Calculated properties

## Sr6In5Sn (Cmmm, orthorhombic)
DFT-r2SCAN results
volume-specific absorption cross-section σ_abs/V of a small sphere in H₂O (400–700 nm): 28 μm²/μm³
volume-specific absorption cross-section σ_abs/V of a small sphere in H₂O (700–1350 nm): 6.2 μm²/μm³

## Ba2Pt5B4 (C2/m, monoclinic)
DFT-r2SCAN results
average QTAIM charge of Ba: 1.33 e
average QTAIM charge of Pt: -0.51 e
average QTAIM charge of B: -0.03 e

## CoMn5Se12 (C2/m, monoclinic)
r²SCAN+rVV10 results
N_3d(EF) of Co in states/(eV·Co atom): 0.38
N_3d(EF) of Mn in states/(eV·Mn atom): 0.10
N_4p(EF) of Se in states/(eV·Se atom): 0.33

## Fr2ZnSe2 (Ibam, orthorhombic)
r²SCAN+rVV10 results
E_hull: 0.0 meV atom⁻¹
D_calc: 6.11 g/cc
formation energy E_f calculated with spin–orbit coupling (SOC): -1.203 eV per atom

## BaCrThN4 (P21/m, monoclinic)
DFT-r2SCAN results
5f orbital population per Th atom (occupied states): 0.6
Th 5f-band center vs. VBM (occupied states): -1.45 eV
2p orbital population per N atom (occupied states): 4.0
N 2p-band center vs. VBM (occupied states): -2.03 eV

## Sr2CuZn3Sn4 (P-4m2)
DFT-r2SCAN results
N_4d(EF) of Sr in states/(eV·Sr atom): 0.27
N_3d(EF) of Cu in states/(eV·Cu atom): 0.13
N_3d(EF) of Zn in states/(eV·Zn atom): 0.011
N_5s(EF) of Sn in states/(eV·Sn atom): 0.044
N_5p(EF) of Sn in states/(eV·Sn atom): 0.42

## Ta5Co (C2/m, monoclinic)
DFT-r2SCAN results
5d orbital population per Ta atom (occupied states): 4.0
centroid of the occupied Ta 5d PDOS (EF = 0): -2.02 eV
3d orbital population per Co atom (occupied states): 7.7
centroid of the occupied Co 3d PDOS (EF = 0): -2.43 eV

## CsRbHgBr4 (P21/m, monoclinic)
r²SCAN+rVV10 results
VB1–VB2 splitting: 0.02 eV

## Sc6Mg5Ge (Cmmm, orthorhombic)
DFT-r2SCAN results
electronic density of states at the Fermi level N(EF): 0.79 per eV per atom

## GeTaS3 (Pnma)
r²SCAN+rVV10 results
imaginary dielectric function ε2 (interband only) at 0.5 eV: 0.62
imaginary dielectric function ε2 (interband only) at 0.75 eV: 2.2
imaginary dielectric function ε2 (interband only) at 1 eV: 4.1
imaginary dielectric function ε2 (interband only) at 1.25 eV: 6.2
imaginary dielectric function ε2 (interband only) at 1.5 eV: 14
imaginary dielectric function ε2 (interband only) at 2 eV: 6.3

## SrCu2P2 (P4/nmm)
DFT-r2SCAN results
CIELAB lightness L*: 59
a* coordinate in CIELAB color space: 15
CIELAB b*: -8
CIE 1976 a,b chroma: 17

## WFe2P12 (Pbcn, orthorhombic)
DFT-r2SCAN results
average QTAIM charge of W: 1.09 e
average QTAIM charge of Fe: 0.33 e
average QTAIM charge of P: -0.15 e

## RbPbSnBr5 (C2/c, monoclinic)
r²SCAN+rVV10 results
⟨V_Bader⟩(Rb): 29.0 Å3
⟨V_Bader⟩(Pb): 25.8 Å3
⟨V_Bader⟩(Sn): 25.3 Å3
⟨V_Bader⟩(Br): 40.8 Å3

## Na2LiNpCl8 (P2/m)
r²SCAN+U results
width of the fully spin-polarized energy window below the VBM: 0.04 eV
fully spin-polarised energy range at the bottom of the conduction band: 1.09 eV

## V9Mo2 (C2/m)
DFT-r2SCAN results
shear elastic modulus: 39.0 GPa
Young's modulus of elasticity: 110 GPa
negative ratio of transverse to axial strain: 0.41
D_calc: 7.19 g/cc
bulk modulus B: 196 GPa
universal elastic anisotropy index: 2.3

## Sr3Cu4Ag2 (C2/m, monoclinic)
DFT-r2SCAN results
⟨V_Bader⟩(Sr): 20.1 Å3
⟨V_Bader⟩(Cu): 23.5 Å3
⟨V_Bader⟩(Ag): 29.1 Å3